Relaxed structures from a DFT study of interstitial H near the interface of HfO2 on GaN(0001)

They can include metastable forms and reference structures, such as a clean host or a free molecule. Learned potentials proposed many of the starting structures, and made any amorphous part.

A periodic cell (Ga150H9Hf72N150O146, charge -1), relaxed in HSE06:
527
Lattice="11.037 11.47 0 -11.92 11.47 0 0.3635 -0.1144 23.3649" pbc="T T T"
N 1.786 6.926 0.042
N 0.936 10.336 0.021
N -2.521 2.604 0.091
N 2.571 3.946 0.11
N -0.514 4.709 0.144
N -6.58 6.393 0.125
N -1.205 7.894 0.116
N 4.239 9.412 0.123
N -10.481 10.253 0.121
N -5.207 11.905 0.083
N 6.295 11.918 0.083
N -2.973 14.092 0.092
N -6.153 14.869 0.082
N 5.338 14.859 0.086
N 2.131 15.462 0.125
N -1.659 19.344 0.096
N 0.568 1.585 0.205
N 4.857 6.427 0.151
N -4.473 8.644 0.216
N 7.023 8.636 0.211
N -7.307 9.349 0.22
N 0.126 13.119 0.191
N -0.945 16.212 0.154
N 1.408 18.501 0.169
N -3.462 5.645 0.279
N -2.164 10.946 0.324
N 9.333 10.927 0.339
N -3.919 17.12 0.278
N -8.248 12.443 0.381
N 3.22 12.438 0.388
Ga 4.36 4.604 0.721
Ga 0.647 8.459 0.725
Ga -2.647 9.088 0.733
Ga 3.936 16.049 0.726
Ga 0.117 19.9 0.707
Ga -3.091 20.543 0.729
Ga -0.744 2.907 0.833
Ga -3.926 3.793 0.781
Ga 1.255 5.234 0.777
Ga -1.629 6.123 0.825
Ga -5.637 10.085 0.844
Ga 5.874 10.099 0.824
Ga 2.766 10.54 0.773
Ga -8.677 10.595 0.773
Ga -3.444 12.334 0.785
Ga 8.052 12.324 0.793
Ga -1.193 14.41 0.83
Ga -4.381 15.273 0.78
Ga 0.818 16.739 0.813
Ga -2.092 17.589 0.826
Ga -7.909 7.618 0.902
Ga 3.45 7.698 0.898
Ga -6.531 13.114 0.871
Ga 4.942 13.098 0.869
Ga -9.673 13.66 0.907
Ga 1.813 13.674 0.907
Ga -4.839 6.867 0.951
Ga 6.613 6.875 0.951
Ga -11.813 11.385 0.997
Ga -0.349 11.429 0.959
H 2.253 8.877 1.363
N 4.443 4.575 2.724
N -2.606 9.144 2.733
N 4.004 16.053 2.727
N 0.072 19.868 2.715
N -3.035 20.61 2.732
N -0.801 3.007 2.8
N -3.902 3.818 2.757
N 1.356 5.321 2.752
N -1.706 6.101 2.782
N -7.897 7.627 2.829
N 3.598 7.605 2.849
N 0.465 8.386 2.756
N -5.656 9.984 2.801
N 5.824 9.982 2.787
N -8.75 10.67 2.768
N 2.732 10.704 2.791
N -3.453 12.242 2.753
N 8.029 12.237 2.76
N -6.54 13.016 2.805
N 4.942 13.022 2.806
N -9.652 13.73 2.843
N 1.828 13.743 2.843
N -1.245 14.484 2.8
N -4.348 15.292 2.757
N 0.914 16.796 2.775
N -2.142 17.578 2.784
N -4.813 6.861 2.856
N -0.374 11.425 2.866
N -5.25 18.329 2.857
N -0.816 22.887 2.895
Ga -2.577 2.54 3.413
Ga 2.694 4.068 3.4
Ga -0.391 4.81 3.41
Ga -3.458 5.589 3.429
Ga 4.893 6.333 3.432
Ga 1.795 7.118 3.394
Ga -1.275 7.894 3.399
Ga -4.352 8.674 3.413
Ga 7.126 8.672 3.406
Ga -7.421 9.425 3.409
Ga 4.047 9.421 3.397
Ga -10.497 10.142 3.43
Ga 0.98 10.14 3.417
Ga -2.165 10.92 3.404
Ga 9.308 10.915 3.415
Ga 6.267 11.746 3.425
Ga -5.207 11.75 3.427
Ga -8.309 12.453 3.409
Ga 3.171 12.465 3.415
Ga -3.021 14.014 3.409
Ga -6.126 14.811 3.393
Ga 5.357 14.811 3.394
Ga 2.255 15.539 3.407
Ga -0.837 16.28 3.417
Ga -3.899 17.065 3.428
Ga 4.449 17.81 3.434
Ga 1.356 18.582 3.402
Ga -1.696 19.369 3.386
Ga 0.505 1.751 3.468
Ga 0.064 13.223 3.458
N 0.498 1.763 5.409
N 2.705 4.068 5.365
N -0.388 4.82 5.379
N -3.467 5.594 5.384
N 4.916 6.351 5.386
N 1.811 7.112 5.368
N -1.276 7.885 5.373
N -4.35 8.652 5.372
N 7.131 8.652 5.369
N -7.431 9.409 5.368
N 4.048 9.409 5.364
N 0.95 10.164 5.382
N -2.153 10.93 5.365
N 9.325 10.929 5.372
N -5.217 11.712 5.372
N 6.261 11.713 5.371
N -8.316 12.462 5.362
N 3.164 12.471 5.371
N 0.056 13.235 5.403
N -3.021 14.001 5.376
N 8.458 14 5.379
N -6.115 14.782 5.352
N 5.365 14.785 5.353
N 2.265 15.542 5.369
N -0.828 16.292 5.382
N -3.905 17.066 5.383
N 4.47 17.828 5.381
N 1.373 18.587 5.369
N -1.703 19.359 5.36
N 0.513 21.631 5.386
Ga 2.277 2.272 5.98
Ga -0.819 3.045 6.032
Ga 4.475 4.574 5.991
Ga 1.376 5.335 6.007
Ga -1.701 6.105 6.016
Ga -4.798 6.874 6.008
Ga 6.68 6.874 6.006
Ga 3.582 7.63 5.989
Ga 0.49 8.384 6.009
Ga -2.59 9.155 6.024
Ga 8.89 9.152 6.021
Ga -5.67 9.925 6.001
Ga 5.807 9.923 5.997
Ga -8.756 10.678 5.997
Ga 2.721 10.679 5.988
Ga -0.384 11.439 5.993
Ga 11.093 11.438 5.997
Ga -3.456 12.212 6.01
Ga 8.02 12.21 6.013
Ga -6.546 12.985 5.969
Ga 4.933 12.986 5.971
Ga 1.834 13.744 5.981
Ga -1.261 14.515 6.029
Ga -4.346 15.279 5.994
Ga 7.133 15.278 5.997
Ga 4.035 16.045 5.992
Ga 0.935 16.806 6.009
Ga -2.14 17.579 6.011
Ga 3.141 19.102 5.999
Ga 0.052 19.854 6.019
N 2.278 2.271 7.927
N 4.487 4.571 7.937
N 5.802 9.914 7.95
N -8.762 10.679 7.946
N 2.715 10.678 7.941
N -0.386 11.455 7.95
N -6.537 12.967 7.91
N 4.943 12.967 7.913
N 1.835 13.743 7.928
N -4.337 15.272 7.948
N 4.047 16.043 7.936
N -0.811 3.048 8.008
N 1.377 5.333 7.978
N -1.705 6.101 7.981
N -4.802 6.876 7.971
N 6.676 6.877 7.97
N 3.577 7.628 7.958
N 0.483 8.384 7.974
N -2.59 9.159 7.984
N 8.891 9.158 7.981
N -5.677 9.914 7.952
N 11.093 11.455 7.952
N -3.455 12.196 7.966
N 8.024 12.196 7.969
N -1.252 14.519 8.005
N 7.143 15.271 7.951
N 0.937 16.806 7.978
N -2.145 17.575 7.976
N 3.137 19.098 7.963
N 0.044 19.855 7.978
Ga 2.725 4.05 8.543
Ga -8.302 12.473 8.535
Ga 3.175 12.471 8.53
Ga -6.114 14.746 8.532
Ga 5.365 14.746 8.534
Ga 2.285 15.52 8.542
Ga 0.531 1.752 8.592
Ga -0.386 4.847 8.639
Ga -3.478 5.595 8.588
Ga 4.903 6.358 8.588
Ga 1.817 7.123 8.6
Ga -1.284 7.883 8.641
Ga -4.355 8.663 8.634
Ga 7.124 8.665 8.631
Ga -7.435 9.412 8.594
Ga 4.042 9.41 8.588
Ga 0.939 10.183 8.557
Ga -2.127 10.931 8.635
Ga 9.351 10.93 8.637
Ga -5.23 11.689 8.582
Ga 6.248 11.687 8.584
Ga 0.089 13.222 8.589
Ga -3.03 13.977 8.579
Ga 8.448 13.976 8.584
Ga -0.828 16.319 8.636
Ga -3.919 17.068 8.582
Ga 4.464 17.827 8.593
Ga 1.377 18.593 8.605
Ga -1.726 19.354 8.643
Ga 0.498 21.655 8.562
N 2.761 4.037 10.48
N -3.501 5.585 10.539
N -7.45 9.417 10.549
N 4.027 9.416 10.546
N 0.933 10.195 10.494
N -5.223 11.671 10.528
N 6.255 11.671 10.53
N -8.28 12.48 10.459
N 3.197 12.477 10.454
N -6.106 14.725 10.458
N 5.373 14.725 10.46
N 2.32 15.506 10.479
N -3.943 17.058 10.533
N 0.493 21.668 10.497
N 0.563 1.764 10.566
N 4.876 6.356 10.556
N 1.795 7.116 10.585
N -1.293 7.879 10.602
N -4.366 8.675 10.587
N 7.113 8.678 10.585
N -2.103 10.936 10.599
N 9.376 10.936 10.602
N 0.121 13.234 10.564
N -3.031 13.954 10.55
N 8.448 13.951 10.556
N -0.819 16.326 10.647
N 4.436 17.825 10.559
N 1.356 18.587 10.588
N -1.733 19.351 10.601
N -0.377 4.854 10.651
Ga -4.373 15.255 11.05
Ga 2.366 2.268 11.124
Ga -0.808 3.025 11.072
Ga 4.523 4.529 11.112
Ga 1.465 5.279 11.129
Ga -4.813 6.892 11.146
Ga 6.664 6.894 11.138
Ga 0.467 8.447 11.117
Ga -8.773 10.72 11.081
Ga 2.704 10.718 11.077
Ga 1.926 13.736 11.119
Ga -1.25 14.497 11.066
Ga 7.105 15.252 11.058
Ga 4.082 15.998 11.115
Ga 1.024 16.749 11.128
Ga 0.026 19.92 11.116
Ga 3.561 7.656 11.185
Ga -0.342 11.448 11.245
Ga -3.481 12.14 11.163
Ga 7.996 12.136 11.169
Ga -6.527 12.962 11.157
Ga 4.949 12.961 11.155
Ga 3.123 19.126 11.187
Ga -1.777 6.12 11.299
Ga -2.602 9.159 11.335
Ga 8.877 9.159 11.336
Ga -5.709 9.939 11.266
Ga 5.768 9.939 11.266
Ga 11.137 11.45 11.252
Ga -2.22 17.592 11.297
O -0.887 2.779 12.92
O 2.053 5.267 12.944
H 8.855 9.248 12.891
H -2.626 9.251 12.89
O -8.977 11.028 12.862
O 2.499 11.023 12.86
O -1.328 14.256 12.914
O 7.075 15.142 12.927
O -4.406 15.151 12.92
O -7.125 15.694 12.938
O 4.354 15.691 12.94
O 1.615 16.735 12.937
O 2.494 2.397 13.017
O -5.068 6.885 12.987
O 6.406 6.893 12.979
O 0.633 8.617 12.992
O -6.561 12.745 12.957
O 4.908 12.746 12.954
O 2.056 13.857 13.013
O 0.194 20.097 12.986
O 0.332 0.08 13.122
O -2.204 6.234 13.076
O 3.387 7.861 13.071
O -5.83 9.918 13.126
O 5.641 9.916 13.127
O -0.111 11.548 13.115
O -3.616 12.081 13.085
O 7.858 12.07 13.093
O -2.657 17.713 13.071
O 2.956 19.329 13.07
Hf 1.534 7.039 13.895
Hf -3.108 13.938 13.9
Hf 8.372 13.926 13.906
Hf 1.098 18.515 13.886
Hf 0.693 1.927 13.987
Hf 0.249 13.398 13.976
Hf -5.047 5.089 14.091
Hf -5.49 16.569 14.079
Hf -6.336 8.032 14.182
Hf 5.14 8.039 14.173
Hf -8.002 12.292 14.168
Hf 3.469 12.296 14.164
Hf 3.337 4.335 14.331
Hf -10.248 10.197 14.335
Hf 1.226 10.198 14.329
Hf 2.896 15.806 14.329
O 4.699 6.034 14.603
Hf -4.597 11.082 14.617
Hf 6.881 11.073 14.633
O 4.265 17.497 14.613
O -0.033 5.983 14.7
O -0.476 17.458 14.678
Hf -2.044 6.173 15.014
O -4.663 9.005 14.982
O 6.815 8.997 14.979
O -2.927 15.567 15.049
Hf -2.483 17.657 15.009
O -2.484 4.081 15.057
O -10.036 12.276 15.142
O 1.42 12.269 15.142
O 1.479 3.413 15.198
O -8.392 10.452 15.162
O 3.075 10.458 15.166
O 1.043 14.879 15.185
O -1.02 1.821 15.36
O 2.416 5.901 15.433
O -1.457 13.302 15.351
O -7.948 14.002 15.446
O 1.981 17.376 15.406
O 1.456 8.276 15.477
O -6.349 11.852 15.541
O 5.121 11.858 15.538
O -4.174 13.175 15.499
O 7.302 13.161 15.508
O 3.523 13.997 15.454
O 1.016 19.755 15.46
O -4.04 6.271 15.558
O -4.483 17.764 15.559
O -0.158 10.151 15.787
O 5.582 15.547 15.779
O -5.89 15.555 15.762
O -0.582 21.632 15.805
O -2.935 10.736 15.863
O 8.541 10.716 15.869
O -7.189 8.371 16.1
O 4.291 8.387 16.098
O -1.792 7.936 16.214
O -2.231 19.405 16.239
Hf 0.699 4.945 16.345
Hf 0.261 16.414 16.316
Hf 7.829 8.842 16.669
Hf -3.633 8.873 16.66
Hf 10.268 11.634 16.677
Hf -1.189 11.654 16.669
Hf -5.906 13.689 16.696
Hf 5.572 13.686 16.702
Hf -2.096 3.133 16.907
O -1.493 5.252 16.871
Hf -7.286 10.374 16.855
Hf 4.191 10.397 16.853
Hf -2.542 14.612 16.899
O -1.921 16.738 16.855
Hf 2.987 7.14 16.988
Hf -9.397 13.671 17.042
Hf 2.547 18.575 17
O -5.248 10.159 17.141
O 6.233 10.171 17.127
Hf 2.084 13.69 17.053
Hf -0.011 8.583 17.168
Hf -0.423 20.046 17.183
O 4.644 5.837 17.286
O 4.225 17.326 17.322
O 2.414 4.327 17.384
Hf -4.789 5.449 17.424
O 2.002 15.821 17.351
Hf -5.255 16.925 17.401
O 0.843 1.189 17.538
O 0.712 6.596 17.523
O 0.338 18.065 17.458
O -0.091 3.585 17.612
O 0.41 12.668 17.557
O -4.376 14.928 17.57
O 7.104 14.907 17.576
O -0.531 15.06 17.589
O -8.36 11.982 17.69
O 3.11 11.991 17.709
O -4.533 7.488 17.885
O 6.864 7.497 17.89
O 2.048 8.899 17.855
O 1.635 20.36 17.855
O -2.117 12.909 18.018
O 9.369 12.903 18.039
O -7.479 14.306 18.084
O 3.981 14.292 18.11
O -0.85 10.197 18.175
O -1.307 21.66 18.185
O -5.809 12.388 18.342
O 5.67 12.379 18.344
O -3.282 9.581 18.666
O 8.175 9.553 18.672
Hf 3.824 4.74 18.796
O -3.063 5.767 18.847
O -7.058 9.83 18.846
O 4.417 9.829 18.833
Hf 3.39 16.198 18.812
O -3.496 17.317 18.807
Hf -1.087 5.619 18.881
Hf -1.543 17.114 18.858
O 3.097 6.734 19.035
O -1.124 7.646 19.117
O 2.629 18.181 19.07
O -1.304 19.12 19.106
Hf 0.064 2.239 19.194
Hf -5.109 10.563 19.17
Hf 6.367 10.557 19.166
Hf -0.395 13.74 19.192
O -6.049 16.328 19.237
O 5.429 16.307 19.248
O 2.188 2.616 19.311
O 1.67 14.226 19.33
Hf -7.602 12.642 19.598
Hf 3.892 12.613 19.63
O -1.852 15.204 19.621
O -1.385 3.705 19.651
Hf -3.535 7.588 19.701
Hf -8.619 8.899 19.718
Hf 2.842 8.924 19.711
Hf -4.115 19.05 19.747
Hf -1.834 10.477 19.941
Hf 9.638 10.452 19.945
O -0.087 0.545 20.311
O 2.358 10.725 20.341
O -0.557 12.051 20.311
O -5.027 8.905 20.426
O -9.173 10.677 20.352
O -3.575 11.633 20.426
O 7.918 11.613 20.428
O 6.392 8.915 20.457
O 1.431 5.037 20.617
O -6.221 11.531 20.729
O 5.278 11.529 20.733
O -6.379 13.974 20.681
O 5.124 13.968 20.696
O 1.323 7.853 20.782
O 0.941 16.602 20.813
O 0.951 19.366 20.901
O -2.872 20.149 20.936
O 3.932 4.69 20.959
O -2.441 8.751 21.015
O 3.48 16.164 20.963
O -1.358 5.887 21.079
O -7.45 7.912 21.126
O 3.965 7.911 21.125
O -1.85 17.366 21.055
O -4.568 6.456 21.183
O -0.295 9.862 21.176
Hf -5.771 15.88 21.155
Hf 5.731 15.87 21.158
O -5.061 17.91 21.198
O 0.227 2.835 21.291
Hf -0.642 7.847 21.334
O 2.521 12.965 21.322
O -0.263 14.333 21.28
O -3.992 14.871 21.268
O 7.505 14.871 21.282
Hf -1.052 19.283 21.282
O -0.788 21.324 21.266
Hf 2.175 3.312 21.435
Hf 2.614 6.415 21.391
O -8.958 12.914 21.352
Hf -4.841 12.801 21.485
Hf 6.665 12.801 21.494
Hf 1.682 14.814 21.464
Hf 2.233 17.904 21.478
Hf -10.484 11.392 21.616
Hf 1.003 11.422 21.593
Hf -1.458 3.909 21.685
Hf -1.939 15.397 21.666
Hf -5.671 8.019 22.061
Hf 5.717 8.045 22.122
H -3.206 5.761 22.654
H -1.706 10.828 22.68
H 9.808 10.813 22.696
H -7.947 12.43 22.729
H 3.533 12.416 22.736
H -3.666 17.245 22.655
